First-principles data

Ba2Ag6SnPb in Amm2
functional: optB88-vdW
remark: doubtful: it includes the strain energy of another functional's geometry
energy of mixing from BaAg3Sn and BaAg3Pb in the I4mm structure: 0.608 meV/atom